revPBE run on lanthanum scandium hafnium oxide (LaScHf₂O₇) (space group #71), C2 atomic arrangement with 67% mixed pairs (remark: doubtful: it includes the strain energy of another functional's geometry) finished: relative energy taking the C2 atomic ordering with 100% unlike-species pairs as zero = -3.752 meV atom⁻¹
LAK run on YScSi₂O₇ (space group #15), C2 atomic arrangement with 33% mixed pairs (remark: doubtful: it includes the strain energy of another functional's geometry) finished: relative energy taking the C2 atomic ordering with 100% unlike-species pairs as zero = 21.13 meV atom⁻¹
PBEsol run on MgZnAs₂O₇ (space group #5), C2 atomic arrangement with 33% mixed pairs (remark: doubtful: the cells may differ in a second way, such as a distortion that only some of them made, so their differences needn't come from the stated change) finished: relative energy taking the C2 atomic ordering with 100% unlike-species pairs as zero = -2.569 meV atom⁻¹
r2SCAN run on zinc cadmium vanadium oxide (ZnCdV₂O₇) (space group #5), C2 atomic arrangement with 33% mixed pairs (remark: doubtful: it includes the strain energy of another functional's geometry) finished: relative energy taking the C2 atomic ordering with 100% unlike-species pairs as zero = 14.36 meV atom⁻¹
PBE0 run on SeS (space group P1), P1 order with 33% unlike pairs (remark: doubtful: it includes the strain energy of another functional's geometry) finished: relative energy taking the C2 atomic ordering with 100% unlike-species pairs as zero = -30.38 meV atom⁻¹